Simulation summary

r2SCAN+rVV10 and r2SCAN predicts that orthorhombic HfGeSe3 (space group Pnma, No. 62) has a wavenumber ν̃ of the most intense IR line of 118 cm-1, an integrated intensity of the strongest infrared absorption band of 486 km/mol, a total intensity of the IR-active modes of 1185 km/mol and a highest infrared-active longitudinal optical mode frequency of 242 cm-1. r²SCAN gives rhombohedral TiSrF6 (space group R-3, No. 148) a wavenumber ν̃ of the most intense IR line of 537 cm-1, an integrated intensity of the strongest infrared absorption band of 1740 km/mol, a total intensity of the IR-active modes of 3276 km/mol and a highest infrared-active longitudinal optical mode frequency of 690 cm-1. r²SCAN gives rhombohedral CaTiS3O12 (space group R3c, No. 161) a wavenumber ν̃ of the most intense IR line of 908 cm-1, an integrated intensity of the strongest infrared absorption band of 3964 km/mol, a total intensity of the IR-active modes of 21343 km/mol and a highest infrared-active longitudinal optical mode frequency of 1326 cm-1. r2SCAN+rVV10 and r2SCAN predicts that 4H-PbI2 has a wavenumber ν̃ of the most intense IR line of 60 cm-1, an integrated intensity of the strongest infrared absorption band of 277 km/mol, a total intensity of the IR-active modes of 310 km/mol and a highest infrared-active longitudinal optical mode frequency of 125 cm-1. r2SCAN+U and HSE06 predicts that Ga4V2O9 (space group P-3c1) has a wavenumber ν̃ of the most intense IR line of 472 cm-1, an integrated intensity of the strongest infrared absorption band of 2878 km/mol, a total intensity of the IR-active modes of 13450 km/mol and a highest infrared-active longitudinal optical mode frequency of 727 cm-1. r2SCAN+U and HSE06 predicts that cubic VHfF6 (space group Fm-3m, No. 225) has a wavenumber ν̃ of the most intense IR line of 515 cm-1, an integrated intensity of the strongest infrared absorption band of 2162 km/mol, a total intensity of the IR-active modes of 2583 km/mol and a highest infrared-active longitudinal optical mode frequency of 637 cm-1. r2SCAN and HSE06 predicts that CaPtF5 (space group C2/c) has a wavenumber ν̃ of the most intense IR line of 558 cm-1, an integrated intensity of the strongest infrared absorption band of 638 km/mol, a total intensity of the IR-active modes of 2041 km/mol and a highest infrared-active longitudinal optical mode frequency of 668 cm-1. r²SCAN gives monoclinic Sn4Ca3SrO12 (space group Pm, No. 6) a wavenumber ν̃ of the most intense IR line of 295 cm-1, an integrated intensity of the strongest infrared absorption band of 2132 km/mol, a total intensity of the IR-active modes of 14816 km/mol and a highest infrared-active longitudinal optical mode frequency of 734 cm-1. r2SCAN+U and HSE06 gives triclinic CrZnP2O7 (space group P-1, No. 2) a wavenumber ν̃ of the most intense IR line of 1042 cm-1, an integrated intensity of the strongest infrared absorption band of 1865 km/mol, a total intensity of the IR-active modes of 8283 km/mol and a highest infrared-active longitudinal optical mode frequency of 1257 cm-1. r2SCAN+U+rVV10 and HSE06 gives C2H14F2Fe2N2O10S2 (space group P-1) a wavenumber ν̃ of the most intense IR line of 3137 cm-1, an integrated intensity of the strongest infrared absorption band of 2612 km/mol, a total intensity of the IR-active modes of 20468 km/mol and a highest infrared-active longitudinal optical mode frequency of 3634 cm-1. r²SCAN predicts that AlScO3 perovskite (space group Pnma, No. 62) has a wavenumber ν̃ of the most intense IR line of 512 cm-1, an integrated intensity of the strongest infrared absorption band of 688 km/mol, a total intensity of the IR-active modes of 4799 km/mol and a highest infrared-active longitudinal optical mode frequency of 811 cm-1. r2SCAN+rVV10 and r2SCAN predicts that Nb(AsF6)F4 (space group P-1) has a wavenumber ν̃ of the most intense IR line of 732 cm-1, an integrated intensity of the strongest infrared absorption band of 320 km/mol, a total intensity of the IR-active modes of 2868 km/mol and a highest infrared-active longitudinal optical mode frequency of 799 cm-1. r²SCAN gives RbCuO2 (space group Cmcm) a wavenumber ν̃ of the most intense IR line of 617 cm-1, an integrated intensity of the strongest infrared absorption band of 1171 km/mol, a total intensity of the IR-active modes of 1463 km/mol and a highest infrared-active longitudinal optical mode frequency of 719 cm-1. r²SCAN predicts that hexagonal TiBaGe3O9 (space group P-6c2, No. 188) has a wavenumber ν̃ of the most intense IR line of 724 cm-1, an integrated intensity of the strongest infrared absorption band of 3242 km/mol, a total intensity of the IR-active modes of 12987 km/mol and a highest infrared-active longitudinal optical mode frequency of 910 cm-1. r2SCAN+U and HSE06 gives triclinic FeCaP2O7 (space group P-1, No. 2) a wavenumber ν̃ of the most intense IR line of 1049 cm-1, an integrated intensity of the strongest infrared absorption band of 1160 km/mol, a total intensity of the IR-active modes of 7526 km/mol and a highest infrared-active longitudinal optical mode frequency of 1234 cm-1. r²SCAN gives orthorhombic W2ZrO8 (space group Pmn2_1, No. 31) a wavenumber ν̃ of the most intense IR line of 730 cm-1, an integrated intensity of the strongest infrared absorption band of 2991 km/mol, a total intensity of the IR-active modes of 14366 km/mol and a highest infrared-active longitudinal optical mode frequency of 1037 cm-1. r2SCAN+rVV10 and r2SCAN predicts that B1 CaPo has a wavenumber ν̃ of the most intense IR line of 149 cm-1, an integrated intensity of the strongest infrared absorption band of 490 km/mol, a total intensity of the IR-active modes of 490 km/mol and a highest infrared-active longitudinal optical mode frequency of 199 cm-1. r2SCAN+U and HSE06 predicts that monoclinic V2Ni2O7 (space group C2/m, No. 12) has a wavenumber ν̃ of the most intense IR line of 743 cm-1, an integrated intensity of the strongest infrared absorption band of 3652 km/mol, a total intensity of the IR-active modes of 15567 km/mol and a highest infrared-active longitudinal optical mode frequency of 1045 cm-1. r2SCAN+rVV10 and r2SCAN predicts that monoclinic SO3 (space group P2_1/c, No. 14) has a wavenumber ν̃ of the most intense IR line of 322 cm-1, an integrated intensity of the strongest infrared absorption band of 549 km/mol, a total intensity of the IR-active modes of 2008 km/mol and a highest infrared-active longitudinal optical mode frequency of 1532 cm-1. r2SCAN+rVV10 and r2SCAN predicts that monoclinic La4N2Te2Se (space group C2/m, No. 12) has a wavenumber ν̃ of the most intense IR line of 471 cm-1, an integrated intensity of the strongest infrared absorption band of 3402 km/mol, a total intensity of the IR-active modes of 9205 km/mol and a highest infrared-active longitudinal optical mode frequency of 569 cm-1. r²SCAN predicts that monoclinic GaInF4 (space group C2/c, No. 15) has a wavenumber ν̃ of the most intense IR line of 519 cm-1, an integrated intensity of the strongest infrared absorption band of 350 km/mol, a total intensity of the IR-active modes of 1826 km/mol and a highest infrared-active longitudinal optical mode frequency of 597 cm-1. r2SCAN and HSE06 gives CaIrF6 (space group R-3) a wavenumber ν̃ of the most intense IR line of 547 cm-1, an integrated intensity of the strongest infrared absorption band of 1023 km/mol, a total intensity of the IR-active modes of 2230 km/mol and a highest infrared-active longitudinal optical mode frequency of 652 cm-1. r²SCAN gives tetragonal ThOTe (space group P4/nmm, No. 129) a wavenumber ν̃ of the most intense IR line of 270 cm-1, an integrated intensity of the strongest infrared absorption band of 1422 km/mol, a total intensity of the IR-active modes of 2627 km/mol and a highest infrared-active longitudinal optical mode frequency of 549 cm-1. r2SCAN and HSE06 predicts that popovite (Cu5O10As2) has a wavenumber ν̃ of the most intense IR line of 739 cm-1, an integrated intensity of the strongest infrared absorption band of 1556 km/mol, a total intensity of the IR-active modes of 9573 km/mol and a highest infrared-active longitudinal optical mode frequency of 893 cm-1. r²SCAN gives orthorhombic MoCaSr2N4 (space group Pmn2_1, No. 31) a wavenumber ν̃ of the most intense IR line of 619 cm-1, an integrated intensity of the strongest infrared absorption band of 2153 km/mol, a total intensity of the IR-active modes of 8054 km/mol and a highest infrared-active longitudinal optical mode frequency of 861 cm-1. r²SCAN gives orthorhombic NbAlO4 (space group Pnc2, No. 30) a wavenumber ν̃ of the most intense IR line of 479 cm-1, an integrated intensity of the strongest infrared absorption band of 1359 km/mol, a total intensity of the IR-active modes of 7816 km/mol and a highest infrared-active longitudinal optical mode frequency of 912 cm-1. r²SCAN predicts that hexagonal Ba3BO3As (space group P6_3/mmc, No. 194) has a wavenumber ν̃ of the most intense IR line of 1197 cm-1, an integrated intensity of the strongest infrared absorption band of 3608 km/mol, a total intensity of the IR-active modes of 5905 km/mol and a highest infrared-active longitudinal optical mode frequency of 1240 cm-1. r²SCAN predicts that triclinic W2CuSmO8 (space group P-1, No. 2) has a wavenumber ν̃ of the most intense IR line of 589 cm-1, an integrated intensity of the strongest infrared absorption band of 1392 km/mol, a total intensity of the IR-active modes of 10188 km/mol and a highest infrared-active longitudinal optical mode frequency of 956 cm-1. r²SCAN predicts that Ba2ZrTiN4 (space group P4mm) has a wavenumber ν̃ of the most intense IR line of 357 cm-1, an integrated intensity of the strongest infrared absorption band of 7583 km/mol, a total intensity of the IR-active modes of 13653 km/mol and a highest infrared-active longitudinal optical mode frequency of 820 cm-1. r2SCAN+U and HSE06 gives hexagonal CoTlCl3 (space group P6_3/mmc, No. 194) a wavenumber ν̃ of the most intense IR line of 157 cm-1, an integrated intensity of the strongest infrared absorption band of 274 km/mol, a total intensity of the IR-active modes of 732 km/mol and a highest infrared-active longitudinal optical mode frequency of 279 cm-1. r2SCAN+rVV10 and r2SCAN gives MgCdZn2Te4 (space group I-42m) a wavenumber ν̃ of the most intense IR line of 168 cm-1, an integrated intensity of the strongest infrared absorption band of 365 km/mol, a total intensity of the IR-active modes of 1333 km/mol and a highest infrared-active longitudinal optical mode frequency of 286 cm-1. PBEsol+U gives SrV4O9 (space group P4/n) a wavenumber ν̃ of the most intense IR line of 544 cm-1, an integrated intensity of the strongest infrared absorption band of 5057 km/mol, a total intensity of the IR-active modes of 8954 km/mol and a highest infrared-active longitudinal optical mode frequency of 1061 cm-1.